Calculated properties

We ran RPBE on grain-boundary Fe in bcc Mo, S3 (112)[1-10] symmetric tilt boundary (one solute atom per 0.73 nm²) (remark: the same calculation in r2SCAN missed its lab check) and found that its minimum segregation energy over all sites, relative to a substitutional site in bulk Mo (negative if bound) is -0.17 eV.